Within r2SCAN meta-GGA, the (001) surface of K₂Ge₂O₅ (potassium digermanate) (P2₁/c) is found to have an ionisation energy of 4.39 eV. Within r2SCAN meta-GGA, the (131) surface of Na3LiSn2O6 (C2/m) is found to have an ionisation energy of 5.56 eV. The (100) surface of CaAl₂O₄ (monocalcium aluminate) (P2₁/c) was studied in r2SCAN meta-GGA, where its ionisation energy equals 5.02 eV. Within r2SCAN meta-GGA, the (110) surface of beta-copper aluminum oxide is found to have an ionisation energy of 4.94 eV. Within r2SCAN+rVV10, the (101̄4) surface of LiSbTe₂ (R3̄m) is found to have an ionisation energy of 4.62 eV. The (101̄2) surface of Mg₂O₃Zn (P3̄m1) was studied in r2SCAN meta-GGA, where its ionisation energy equals 5.21 eV. Within r2SCAN+rVV10, the (001) surface of Bi₂O₄Pb₂Te (I4/mmm) is found to have an ionisation energy of 2.95 eV. The (001) surface of CsPt3O6 (Cmcm) was studied in r2SCAN meta-GGA, where its ionisation energy equals 1.58 eV. The (113) surface of Ni6V2O9 (P-1) was studied in r2SCAN meta-GGA, where its ionisation energy equals 3.75 eV. The (121) surface of GeLiSe₄Y (Pnma) was studied in r2SCAN+rVV10, where its ionisation energy equals 6.08 eV. The (001) surface of Ba₄Sb₂Te (Pnma) was studied in r2SCAN+rVV10, where its ionisation energy equals 2.12 eV. The (001) surface of I₃OPa (C2/m) was studied in r2SCAN+rVV10, where its ionisation energy equals 6.50 eV.